Within r2SCAN, P63mc ZnO containing 2.6×10²¹ cm⁻³ of Ti_Zn substitutional defects (6.25% of Zn sites) (periodic charge-neutral dopants, lattice of the undoped crystal from r2SCAN, site point group m, no spin-orbit coupling) (remark: not checked against measurements; another form is close in energy, and other methods may prefer it) is found to have a titanium character of the conduction band edge of 1.8 % and a minority-spin CBM minus majority-spin CBM of 0.022 eV.